First-principles data

r2SCAN+rVV10 gives Sn(NMe2)4 adsorbed on Si(100)-(2×1), with one NH2 and one H on each dimer, and every NH2 on the same side of the row (0.85 intact molecules per nm²) a shortest bond from adsorbate Sn to surface N of 2.71 Å, a shortest hydrogen bond (N-H···N, from the surface's H to the acceptor) of 2.12 Å, a largest change in Sn-N bond length on adsorption of 0.059 Å and a largest change in C-H bond length on adsorption of 0.012 Å.